Simulation summary

the reaction MoHCp(CO)3(g) + 5 NH3(g) → Mo(s) + 5 HCN(g) + 3 CO(g) + 8 H2(g) | rev-vdW-DF2 (remark: this method missed its lab check, putting depositions too far uphill) | ΔEel for the reaction: 12.93 eV | reaction free energy ΔG(T = 200 °C, pi = 1 bar for each gas): 4.49 eV | reaction free energy ΔG(T = 300 °C, pi = 1 bar for each gas): 3.13 eV | reaction free energy ΔG(T = 400 °C, pi = 1 bar for each gas): 1.76 eV
amorphous SiO2 with a free OH surface concentration of 1.4 × 10¹⁴ cm⁻², one impact of a neutral 5 eV H atom, incident along the normal, aimed at a point 0.1 Å from the highest Si atom, on a line that passes 1.28 Å from O at the top and 1.96 Å from H 0.1 Å above the top, slab at 0 K, depths below the host's highest atom, negative above it | r2SCAN molecular dynamics (remark: one trajectory, not a mean; a learned potential made the glass) | projectile depth position (t = 0.3 fs): -2.51 Å | projectile depth position (t = 2.3 fs): -1.88 Å | projectile depth position (t = 4.4 fs): -1.26 Å | projectile depth position (t = 6.6 fs): -0.63 Å | projectile depth position (t = 9.4 fs): -0.14 Å | projectile depth position (t = 10.3 fs): -0.19 Å